r2SCAN+SOC predicts that orthorhombic Au2CaSiS4 in Pmn2_1 (remark: doubtful: it includes the strain energy of another functional's geometry) has a formation energy of -0.83 eV per atom.
r²SCAN predicts that orthorhombic CuGe2Te3 in Imm2 has a lowest optical phonon at the zone centre (negative if imaginary) of 62.99 cm⁻¹.
PET-OMAD-S (machine-learned potential) predicts that rhombohedral In2Ga3P3As2 in R3m has a bulk modulus of 66 GPa.
DD-PBE0 gives Y2Sc3In2N7 in R3m (-3% biaxial strain in the (0001) plane) a calculated band gap of 1.17 eV.
PBEsol gives orthorhombic PtCu2Al4 in Cmmm a bulk modulus of 138 GPa.
r2SCAN+rVV10 gives orthorhombic HgZn3STe3 in Amm2 a formation energy of -0.49 eV per atom.
PBEsol gives trigonal SrCa2O3 in P-3m1 a long-wavelength refractive index (mean over directions) of 1.971 and a birefringence (extraordinary less ordinary index) of 0.002.
HSE06 predicts that monoclinic Sc3Hf2ZrIr6 in C2/m has a volume of 17.0 Å³ per atom.